Computed values

Boltzmann equation in PET-MAD, on a structure that the potential relaxed and DFT didn't predicts that ordered ZnHf₀.₅Ti₀.₅N₂ (space group #7) (temperature: 300) has a relative weight of the Wigner coherence term in κ_lat at 300 K (BTE with an ML interatomic potential) of 0.83 %, a 4-phonon scattering normalised by total scattering for heat-transporting modes at 300 K (phonon Boltzmann equation, MLFF) of 4.8 %, a mean free path above which phonons carry half of the heat at 300 K (Boltzmann transport, machine-learned potential) of 180.4 nm, a lattice contribution to the a-axis thermal conductivity at 300 K (MLFF + BTE) of 20.64 W/m-K, a MLIP-based phonon thermal conductivity in the b direction at 300 K from Boltzmann transport theory of 20.33 W/m-K and a κL,c(300 K) from MLIP + phonon BTE of 18.17 W/m-K.
Boltzmann equation in PET-MAD, on a structure that the potential relaxed and DFT didn't gives Ca2Pt3O8 (space group R-3m) (temperature: 300) a relative weight of the Wigner coherence term in κ_lat at 300 K (BTE with an ML interatomic potential) of 1.24 %, a 4-phonon scattering normalised by total scattering for heat-transporting modes at 300 K (phonon Boltzmann equation, MLFF) of 3.1 %, a mean free path above which phonons carry half of the heat at 300 K (Boltzmann transport, machine-learned potential) of 101.2 nm, a lattice contribution to the a-axis thermal conductivity at 300 K (MLFF + BTE) of 25.69 W/m-K, a MLIP-based phonon thermal conductivity in the b direction at 300 K from Boltzmann transport theory of 25.69 W/m-K and a κL,c(300 K) from MLIP + phonon BTE of 13.25 W/m-K.